First-principles data

Compound  Symmetry  System  Theory  Remark  Result
amorphous In-Ga-Zn-O (In:Ga:Zn = 2:1:1)  -  Ga atom (bonded to 4 O; to 5 O without the defect; 2.66 Å from the defect) at an O vacancy holding two H (charge +2; as one H on metal and a hydroxyl; the missing O was bonded to 1 In, 2 Ga and 1 Zn; nearest metals Ga at 1.7 Å, Zn at 2.0 Å, In at 2.2 Å, Ga at 2.9 Å and In at 3.8 Å)  HSE06 on r²SCAN geometries  such values missed their lab check; a learned potential made the glass  ⁷¹Ga NMR quadrupolar coupling parameter C_Q -30.0 MHz
hexagonal gallium mononitride  -  indium-magnesium pair (In_Ga–Mg_Ga), charge 0, spin 1/2, about C1 symmetry, nucleus: N with 2 Ga at 1.89 Å, 1 Mg at 2.03 Å and 1 In at 2.07 Å, 3.24 Å from the atom with the most spin  PBEsol on HSE06 geometries  may not be the lowest state of this charge; the cell is far too small for this state; not a gapped ground state in this method; sensitive to the k-mesh  isotropic hyperfine parameter A_iso of ¹⁴N 0.58 MHz; ¹⁴N dipolar HFCC A_dip (A∥ = A_iso + 2A_dip) 1.10 MHz; e²Qq/h (¹⁴N) -1.84 MHz; site spin magnetisation (Voronoi-cell integration) 0.028 electrons
ruthenium monosilicide  Pm-3m  hafnium substituting for silicon  RPBE on r²SCAN geometries  not checked against measurements  dissolution energy of Hf with elemental bulk Hf and Si as reference states 0.02 eV
amorphous In-Ga-Zn oxide (In:Ga:Zn = 3:1:1)  -  In atom (bonded to 5 O; 2.72 Å from the defect) at interstitial H (charge -1; as a hydroxyl; nearest metals In at 2.3 Å, Zn at 2.3 Å, Zn at 2.6 Å, In at 2.7 Å and In at 2.8 Å)  DFT (r2SCAN)  such values missed their lab check, which had only other elements; a learned potential made the glass; it may ionize in a larger cell; metals trap two of the electrons, and in HSE06 such forms are almost never as stable as charge +1; the sign means little, as η is near 1  ¹¹⁵In NQCC (C_Q) 218 MHz; asymmetry parameter of the nuclear quadrupole interaction 0.94
amorphous Ga2O3  -  O atom (bonded to 3 Ga at 1.86 to 1.98 Å), defect-free, quenched sample 8  HSE06 on r²SCAN geometries  such values missed their lab check; a learned potential made the glass  ¹⁷O NMR quadrupolar coupling parameter C_Q 4.27 MHz
uncovered (111) face of iridium  -  band of the bend of IrH bonded to 9 Ir (the lower in wavenumber of 2 such; 3 modes per cell) at the reacting site after the step H2 → H* + H* (H2 dissociates at a bond to H), 1.0 nm² cell  DFT (PBEsol)  such values missed their lab check in r2SCAN+rVV10; the product may have lower forms  harmonic vibrational frequency (intensity-weighted average) 366 cm^-1
Mo  Im-3m  Be migration by the vacancy mechanism, on Mo's site, paired with a vacancy of Mo  RPBE on r²SCAN geometries  not checked against measurements  migration barrier in all three dimensions 1.11 eV; energy of the highest solute–vacancy exchange transition state above the lowest-energy solute–vacancy pair 0.41 eV; binding energy of the solute–vacancy pair (positive values mean binding) -0.05 eV
amorphous Ga-Zn-O with Ga:Zn = 1:5  -  O atom (bonded to 2 Ga and 1 Zn; 3.18 Å from the defect) at interstitial H (charge -1; as H on metal; nearest metals Zn at 1.6 Å, Zn at 1.8 Å, Zn at 3.1 Å, Zn at 3.2 Å and Ga at 3.3 Å)  DFT (r2SCAN)  such values missed their lab check; a learned potential made the glass; usually not the lowest form at this charge; the sign means little, as η is near 1  ¹⁷O NMR quadrupolar coupling parameter C_Q -4.52 MHz; asymmetry parameter of the nuclear quadrupole interaction 0.98
sapphire (aluminum(III) oxide)  -  carbon substituting for aluminum, net spin 0 μB at charge +1 and 1 μB at charge 0  hybrid DFT (HSE06)  such values missed their lab check  emission bandwidth at 0 K for electron capture by a center of charge +1 0.79 eV; free-to-bound emission linewidth at 0 K (hole capture in charge state 0) 0.96 eV
h-boron nitride  -  magnesium-silicon pair (Mg_B–Si_B), at the measured lattice, charge 0, atom: Mg with 4 N at 1.89 to 2.30 Å, part of the defect  r²SCAN ΔSCF  such values missed their lab check, which had only other elements; the frozen core may make Mg's shifts 10 to 20% too large  Mg 2p binding energy minus that of magnesium substituting for boron in charge state -1 1.45 eV; initial-state contribution to the Mg 2p core-level shift relative to substitutional Mg on the B site in charge state -1 1.42 eV; core-hole screening contribution to the Mg 2p binding-energy shift with respect to substitutional Mg_B with charge -1 0.03 eV
bare Cu(111)  -  N atom (bonded to 2 C and Si) of intact adsorbed SiH2(NMe2)2, coverage 1.14 per nm²  r²SCAN on r²SCAN+rVV10 geometries  -  ground-state Bader charge of N -1.58 e
cation-codoped polar orthorhombic Hf0.5Zr0.5O2 containing Mg (6.25% of cation sites) and Nb (12.5% of cation sites)  -  stress-free, one quasi-random Hf13Zr13Nb4Mg2O64 cell, single domain, axis 1 the long one and 3 along the polarization as counted from fluorite  DFT (r2SCAN)  not checked against measurements  C11 311 GPa; C22 377 GPa; C33 376 GPa; C23 120 GPa; C13 82 GPa; C12 116 GPa
amorphous In-Ga-O with In:Ga = 2:1  -  Ga atom (neighbours O at 1.83, 1.86 and 1.91 Å; H at 1.53 Å; nearest metal In at 3.01 Å; 1.53 Å from the defect) at an O vacancy holding two H (charge 0; as two H on metals; the missing O was bonded to 2 In and 2 Ga; nearest metals In at 1.9 Å, Ga at 2.1 Å, In at 2.1 Å, Ga at 2.9 Å and Ga at 3.4 Å)  DFT (r2SCAN)  not checked against measurements; a learned potential made the glass; includes a lasting rearrangement of the glass; with the core hole its sign may differ  ΔEB(Ga 1s, initial state) with respect to the pristine-film Ga average -0.22 eV; Ga 1s binding energy shift without final-state effects, relative to the same atom in the absence of the defect -0.18 eV
hafnon (hafnium(IV) silicate)  -  phosphorus-phosphorus pair (P_Si–P_Si), charge +1, spin 1/2, about C1 symmetry, nucleus: P with 4 O at 1.54 Å, part of the defect, 3.47 Å from the atom with the most spin  r²SCAN on HSE06 geometries  this charge is never the stable one; the isotropic part lacks core polarization  ³¹P isotropic hyperfine interaction a_iso -0.43 MHz; anisotropic part of the ³¹P hyperfine tensor, (A∥ − a_iso)/2 0.78 MHz
gas-phase dissociative electron attachment e⁻ + MnCp(CO)2(CNMe) → Mn(CO)2(CNMe)⁻ + Cp  -  CNMe: methyl isocyanide  r²SCAN-D4//ωB97X-D3(BJ)  not checked against measurements; the double hybrid and the other functionals disagree  0 K thermochemical threshold energy 3.34 eV
substitutionally doped 2H-MoSe2 (P63/mmc, I on Se, site fraction 6.25%, N_I = 2.0×10²¹ cm⁻³)  -  bulk layered crystal, periodic array of neutral dopants, at the undoped r2SCAN+rVV10 lattice, no spin-orbit coupling  r²SCAN on r²SCAN+rVV10 geometries  not checked against measurements; the sampled k-points may miss some valleys  Fermi level relative to the conduction band minimum of the undoped host at the same electron concentration with a jellium background 0.240 eV